{"formula": "Al3Sc (scandium trialuminide)", "sg": "Pm-3m", "case": "L1_2, 2 GPa constant triaxial tension, shear in the [11-2] direction on the (111) plane, other stress components relaxed, stress and strain referenced to the state under hydrostatic tension", "xc": "RPBE", "remark": "not checked against measurements", "ideal shear strength (first maximum of the true stress) [GPa]": 5.41, "engineering shear strain γm corresponding to the stress maximum [%]": 21}
{"formula": "Ge4Se3S", "sg": "P-1", "case": "Si on S's site, an ordered alloy", "xc": "DD-RSH-CAM", "remark": "this charge state isn't settled", "r_min(Si–Ge), charge state q = -1 [Å]": 2.47, "Si off-site displacement, q = -1 [Å]": 0.19, "r_min(Si–Ge), charge state q = -2 [Å]": 2.47, "Si off-site displacement, q = -2 [Å]": 0.13}
{"formula": "Sb/GaAs(110) (single adatom, bare surface)", "xc": "transition-state theory on rev-vdW-DF2 with r²SCAN+rVV10's prefactor", "remark": "the same calculation in r2SCAN+rVV10 missed its lab check on barriers", "hop frequency per pathway in the second easiest direction at 25 °C [s⁻¹]": 1.2e-08, "hop frequency per pathway in the second easiest direction at 100 °C [s⁻¹]": 0.00016, "hop frequency per pathway in the second easiest direction at 250 °C [s⁻¹]": 7.6, "hop frequency per pathway in the second easiest direction at 400 °C [s⁻¹]": 3000}
{"formula": "ordered Hf0.5Zr0.5O2", "sg": "Pc", "case": "W_Hf–V_O complex, polar orthorhombic phase, Hf and Zr in alternate (001) planes, charge 0, spin 1, on the O site with 2 Hf and 2 Zr at a mean 2.19 Å, about C1 symmetry, nucleus: Zr with 7 O at 2.04 to 2.29 Å, 3.46 Å from the atom with the most spin", "xc": "DD-PBE0 on HSE06 geometries", "remark": "hardly checked against measurements for such a metal; the isotropic part lacks core polarization", "⁹¹Zr dipolar hyperfine term T (A∥ = a_iso + 2T) [MHz]": -0.33}
{"formula": "ferroelectric orthorhombic hafnium oxide", "case": "C_O–Zr_Hf complex, charge -1, spin 1/2, on the O site with 4 Hf at a mean 2.18 Å, about C1 symmetry, nucleus: O with 3 Hf at 2.08 to 2.12 Å, 4.26 Å from the atom with the most spin", "xc": "DFT-HSE06", "remark": "this charge is never the stable one; the electron may be partly the host's own", "net p-electron spin within the atom's projector augmented-wave sphere [electrons]": 0.014}
{"formula": "H2O2* → 2 OH* step on the Ir(111) surface at an EtCp precoverage of 1.9 per nm²", "case": "lateral cell area: 1.61 nm²", "xc": "optB88-vdW//rev-vdW-DF2", "remark": "the same calculation in rev-vdW-DF2 missed its lab check on clean surfaces' barriers", "Ea from the adsorbed reactant [eV]": 0.01, "reverse reaction barrier with respect to separately adsorbed products [eV]": 2.49}
{"formula": "shorted capacitor with a tetragonal BaTiO3 (001) ferroelectric layer (P4mm) on SrRuO3(001) with SrO termination and under Ag(001)", "case": "slab of 17 cation planes, TiO2-terminated, cubic perovskite SrRuO3 and fcc Ag strained to fit the film, sharp single-domain model, P directed toward the bottom interface", "xc": "r²SCAN+rVV10", "remark": "not checked against measurements; sensitive to spin; carriers spilled into the film in r2SCAN+rVV10, so barriers and fields reflect a pinned band edge, not the interface", "electric displacement D at the film center [μC/cm2]": 36.0}
{"formula": "In-Zn-O in the amorphous phase (In:Zn at. ratio 1:2)", "case": "Zn atom (bonded to 4 O; 3.19 Å from the defect) at an O vacancy (charge +2; the missing O was bonded to 2 In and 1 Zn; nearest metals In at 2.1 Å, Zn at 2.2 Å, In at 2.3 Å, Zn at 2.6 Å and Zn at 3.2 Å)", "xc": "DFT-r2SCAN", "remark": "not checked against measurements; a learned potential made the glass; without the cell's charged background, about 0.2 eV higher per unit of positive charge; with the core hole its sign may differ", "initial-state Zn 1s core-level binding energy shift relative to the Zn average in the defect-free film [eV]": 0.46, "initial-state ΔBE(Zn 1s) vs. the same atom without the defect [eV]": 0.38}
{"formula": "bare Ag(111)", "case": "ordered monolayer of the thiol C11H24OS (R-SH → RS* + ½ H2, R = 11-hydroxyundecyl), 3.97 molecules per nm², 2 per cell", "xc": "rev-vdW-DF2", "remark": "not checked against measurements; without the metal adatoms that real thiolates bind", "reaction energy per molecule relative to the uncoated surface and gas-phase molecules (negative = favorable) [eV]": -1.63, "reaction energy per unit area relative to the uncoated surface and gas-phase molecules (negative = favorable) [eV/nm²]": -6.5}
{"formula": "amorphous In-Ga-Zn-O (In:Ga:Zn = 3:2:1)", "case": "102 O atoms, pristine, quenched model 4", "xc": "DFT-r2SCAN", "remark": "not checked against measurements; a learned potential made the glass", "initial-state O 1s XPS shift (std. dev. over atoms) [eV]": 0.35, "most negative deviation of the initial-state oxygen 1s binding energy from its mean [eV]": -1.16, "max. initial-state O 1s BE shift (vs. the mean of these O atoms) [eV]": 0.91}
{"formula": "Ga-Zn-O in the amorphous phase (Ga:Zn at. ratio 2:1)", "case": "Zn atom (bonded to 3 O; to 4 O without the defect; 2.42 Å from the defect) at interstitial H (charge -1; as a hydroxyl; nearest metals Ga at 2.3 Å, Zn at 2.4 Å, Ga at 2.5 Å, Ga at 2.5 Å and Zn at 2.7 Å)", "xc": "HSE06 on r²SCAN geometries", "remark": "such values missed their lab check; a learned potential made the glass; metals trap two of the electrons; includes a lasting rearrangement of the glass", "⁶⁷Zn quadrupolar coupling constant C_Q [MHz]": -21.7}
{"formula": "SrTiO3-based perovskite alloy with 6 Ba on the Sr sublattice and 6 Hf on the Ti sublattice per 8 formula units", "case": "stress-free monoclinic Cm structure, one SQS configuration", "xc": "r²SCAN+rVV10", "remark": "not checked against measurements", "mean bond distance around Ti [Å]": 1.954, "min. Ti bond length [Å]": 1.822, "Ti-site ECoN": 5.1, "greatest distance of any Ti atom from its ideal site [Å]": 0.17, "greatest distance of any O atom from its ideal site [Å]": 0.30}
{"formula": "SiH3N(CH3)2(ads) → SiH2N(CH3)2(ads) + H(ads) on TaSi2(10-12) (Si termination, Br precoverage 7.9 nm⁻²)", "case": "lateral cell area: 1.53 nm²", "xc": "RPBE//rev-vdW-DF2", "remark": "the surface itself rearranges; an adsorbed state may be short-lived; it may split as it lands; the layer has a lower arrangement that the search missed; the layer rearranges into a higher form than its reference, and a lower one may exist; may include a further rebuilding of the surface; the reactant is unbound in this method, so this means little", "Ea from the adsorbed reactant [eV]": 2.24}
{"formula": "amorphous In-Ga-Zn-O (In:Ga:Zn = 4:1:1)", "case": "O atom (bonded to 2 In and 1 Zn; 3.91 Å from the defect) at interstitial H (charge +1; as a hydroxyl; nearest metals In at 2.5 Å, Zn at 2.5 Å, In at 2.6 Å, In at 2.8 Å and In at 3.0 Å)", "xc": "DFT-r2SCAN", "remark": "such values missed their lab check; a learned potential made the glass", "¹⁷O quadrupole coupling C_Q (eQV_zz/h) [MHz]": 4.25, "electric-field-gradient (EFG) asymmetry η": 0.20}
{"formula": "diamond cubic silicon", "sg": "Fd-3m", "case": "Te_Si–Zn_Si complex, charge +1, spin 1/2, about Cs symmetry, nucleus: Si with 4 Si at 2.36 to 2.37 Å, 3.8 Å from the atom with the most spin, mean of 2 alike", "xc": "PBEsol on HSE06 geometries", "remark": "probably depends on the cell's size", "spin density integrated over the atom's Voronoi cell [electrons]": 0.022}
{"formula": "interstitial B near the interface of HfO2/SiO2 on Si(001) (model 2)", "case": "0.0 Å into the amorphous SiO2 from interface 3, the second interface of SiO2 with HfO2, bonded to 2 O at charge +3, bonded to 2 Hf + 1 O at charge -1, Fermi level at the VBM of Si, against α-rhombohedral B", "xc": "HISS", "remark": "one site in one model; includes a wider rearrangement of the stack; the defect moves or rebonds away from this site; not converged with the cell's size; its depth differs with its charge; not checked against measurements", "E_f (q = +1) [eV]": -0.13}